First-principles data

When skutterudite Co2Ge3S3 [R-3, #148] is calculated with DFT (r2SCAN), the enthalpy of formation is -0.41 eV per atom. We ran r2SCAN+rVV10 on monoclinic LiSbO2 [P21/c, #14] and found that its enthalpy of formation is -1.77 eV per atom. When a randomly mixed alloy of Al0.25Hf0.75B2 [P6/mmm, #191] is calculated with DFT (r2SCAN), the enthalpy of formation is -0.76 eV per atom. We ran r2SCAN+rVV10 on tetragonal niobium sulfide Nb5S2 [I4/mmm, #139] and found that its enthalpy of formation is -0.68 eV per atom. We ran DFT (r2SCAN) on TiCrAs [P-62m] and found that its enthalpy of formation is -0.62 eV per atom. When La2Rh [P-3m1] is calculated with r2SCAN+rVV10, the enthalpy of formation is -0.52 eV per atom. We ran DFT (r2SCAN) on hexagonal Al4SiC4 and found that its enthalpy of formation is -0.19 eV per atom. We ran r2SCAN+rVV10 on monoclinic C12H10O2PbS2 [P21/c, #14] and found that its enthalpy of formation is -0.17 eV per atom. We ran r2SCAN+rVV10 on monoclinic CsPd2Bi2 intermetallic [C2/m, #12] and found that its enthalpy of formation is -0.38 eV per atom. When monoclinic TlOsOBr4 [C2/m, #12] is calculated with r2SCAN+rVV10, the enthalpy of formation is -0.66 eV per atom. When monoclinic platinum vanadium telluride PtVTe4 [C2/m, #12] is calculated with r2SCAN+rVV10, the enthalpy of formation is -0.39 eV per atom. When LaMn7O12 [C2/m] is calculated with r2SCAN+U, the enthalpy of formation is -2.27 eV per atom. When a randomly mixed alloy of Au0.492Pt0.508 [Fm-3m, #225] is calculated with DFT (r2SCAN), the enthalpy of formation is 0.05 eV per atom. We ran r2SCAN+rVV10 on orthorhombic ScPTe [Pmmn, #59] and found that its enthalpy of formation is -1.10 eV per atom. We ran r2SCAN+rVV10 on a random alloy of MoS0.233Te1.767 [P63/mmc] and found that its enthalpy of formation is -0.37 eV per atom. We ran DFT (r2SCAN) on a randomly mixed alloy of Nb5Se3Te [I4/m, #87] and found that its enthalpy of formation is -0.70 eV per atom.